{"formula": "monoclinic ZrO2", "sg": "P21/c", "case": "-0.75% uniaxial strain along [010]", "xc": "rigid-ion Morse (force field)", "energy difference ΔE with respect to the unstrained lattice [meV atom⁻¹]": 0.568, "tension-positive uniaxial stress [GPa]": -1.865}
{"formula": "GaInAsSb", "sg": "Pmm2, #25", "xc": "SevenNet-0 (machine-learned potential)", "lowest Γ-point phonon frequency excluding acoustic modes (imaginary reported as negative) [cm⁻¹]": 64.61}
{"formula": "rock-salt caesium chloride", "xc": "DFT (PBEsol)", "static dielectric constant κ": 6.1, "measured": "CsCl (Pm-3m): static permittivity = 7.2 (infrared reflectivity oscillator fit)"}
{"formula": "Fe-Ni compound FeNi3", "sg": "Pmmm, #47", "xc": "SCAN", "computed band gap [eV]": 0.00}